compound	space group	method	result
PdHfS2	No. 62	DFT (r2SCAN)	calculated density 7.83 g cm⁻³; energy relative to the most stable decomposition products 90 meV atom⁻¹; atomization energy per atom 5.37 eV atom⁻¹
Na4Cu2S3	No. 12	DFT (r2SCAN)	calculated density 2.40 g cm⁻³; energy relative to the most stable decomposition products 51 meV atom⁻¹; atomization energy per atom 3.24 eV atom⁻¹
MnFeO4	No. 31	r²SCAN+U	calculated density 4.67 g cm⁻³
MnOF2	No. 15	r²SCAN+U	calculated density 4.09 g cm⁻³; density of states at the Fermi level 0.036 per eV per atom